Simulation summary

Task: estimate the GGA-PBEsol result for TaWO4 (#31).
Answer: N(E) within ~0.4 eV of EF 0.386 states/eV per atom

Q: What does GGA-PBE give for ZrW3O8 (#115) (remark: doubtful)?
A: The N(E) within ~0.4 eV of EF is 0.407 states/eV per atom.